La2PdPtAl2N2 in P21/m / PET-OMat-S (machine-learned potential) / Voigt–Reuss–Hill shear modulus 49.87 GPa / VRH-averaged elastic modulus E 131.2 GPa / Poisson's ratio (Voigt–Reuss–Hill average) 0.315 / aggregate compressional wave velocity VP 4.885 km/s / polycrystalline transverse sound velocity 2.537 km/s / θD^el 324.3 K
Sr2ZnBN3 in P4/mmm / optB88-vdW / electronic density of states near the Fermi level (within about 0.2 eV) 0.094 states/eV per atom
Zr2MnCu in Immm, +3% biaxial strain in the (001) plane / DFT (LDA) / electronic density of states near the Fermi level (within about 0.4 eV) 0.989 states/eV per atom
Ba2CuFeO3S in P4/nmm / mBEEF / electronic density of states near the Fermi level (within about 0.4 eV) 0.180 states/eV per atom / electron spin polarization in an energy window around EF -28.79 % / largest local magnetic moment (spin contribution) 4.017 μB